First-principles data

Formula, Space group, System, Method, Remark, Formation energy [eV atom⁻¹], experiment
Pb2ZrTiO6, "Pmm2, orthorhombic", relaxed from a Pmm2 structure, DFT-PBE, doubtful: it includes the strain energy of another functional's geometry, -2.37, -
inverse perovskite Sc3AlC, -, -, AM05+SOC, doubtful: it includes the strain energy of another functional's geometry, -0.59, -
TaSbO5, "I4mm, tetragonal", -, DFT (LDA), doubtful: it includes the strain energy of another functional's geometry, -2.12, -
CoNiSi4, R-3m, -, DFT-PBE, doubtful: it includes the strain energy of another functional's geometry, -0.43, -
MoCo2Al, "P4/mmm, tetragonal", -, DFT-PBEsol, -, -0.15, -
AuCu5Sn6, P-3m1, -, AM05, -, -0.09, -
matlockite (PbFCl), -, -, DFT (LDA), -, -1.99, formation enthalpy = -534.7 kJ/mol (298 K)
Ta2NbC3, "C2/m, monoclinic", C2/m ordering, PET-OMat-S (machine-learned potential), -, -0.61, -
HfZr2TiSi4, "Pmm2, orthorhombic", -, PET-OMat-S (machine-learned potential), -, -0.52, -
Pt2CoPdGe2Si2, "Pm, monoclinic", -, DFT-PBE, doubtful: it includes the strain energy of another functional's geometry, -0.49, -
Ag3Sb, "P-6m2, hexagonal", -, DFT (r2SCAN), doubtful: it includes the strain energy of another functional's geometry, 0.18, Ag3Sb (phase not stated): formation enthalpy = -23 kJ/mol (298 K)
HfSSe, "P3m1, trigonal", -, DFT-PBEsol, doubtful: it includes the strain energy of another functional's geometry, -1.47, -
Mg3P2, "Ia-3, cubic", -, DFT-PBEsol, -, -0.66, formation enthalpy = -464.42 kJ/mol (298 K)
TaHfS2Se2, P-6m2, -, DFT (LDA), doubtful: it includes the strain energy of another functional's geometry, -1.12, -
Pd5NiGe3, "Amm2, orthorhombic", -, WC, -, -0.50, -
PdNiZn2, "P4/mmm, tetragonal", -, DFT-PBEsol, doubtful: it includes the strain energy of another functional's geometry, -0.36, -
Na3Cr3GeO8, "P2/m, monoclinic", -, DFT-PBEsol, -, -1.95, -
Al2B2As3P, "P-6m2, hexagonal", -, DFT (LDA), -, 0.38, -
Sn5C3Ge2, "P3m1, trigonal", -, DFT-PBEsol, doubtful: it includes the strain energy of another functional's geometry, 0.67, -
Ga3PAsSb, "Imm2, orthorhombic", -, DFT (r2SCAN), doubtful: it includes the strain energy of another functional's geometry, -0.35, -
LuW6Sn6, P6/mmm, -, DFT-PBEsol, -, 0.12, -
ScCu2AlO4, P-3m1, -, SevenNet-l3i5 (machine-learned potential), -, -2.16, -
YAlO3, "I4/mcm, tetragonal", -, DFT-PBE, -, -3.24, "YAlO3 (perovskite, Pnma): formation enthalpy = -1813.4 kJ/mol, or -3.7589 eV/atom (298 K)"
HfSn3S8, "R-3m, rhombohedral", -, DFT-PBEsol, -, -0.67, -
Sn2PtS5Se, P3m1, -, PBE+D3(BJ), -, -0.47, -
MoSn2Te6, R-3, -, PET-OMat-S (machine-learned potential), doubtful: it includes the strain energy of another functional's geometry, -0.13, -
WSe3, P-421m, -, DFT-PBE, -, -0.02, -
MoReS2Se2, R3m, -, MACE-MPA-0 (machine-learned potential), doubtful: it includes the strain energy of another functional's geometry, -0.44, -
Sc2SSe2, -, sheet, PET-OMat-S (machine-learned potential), -, -1.71, -
NbCu, "R-3m, rhombohedral", -, DFT (LDA), -, 0.28, -
InB3N2P2, "P3m1, trigonal", -, rev-vdW-DF2, -, 0.46, -
Ge2Sb2S5, "P-3m1, trigonal", -, DFT (LDA), -, -0.35, -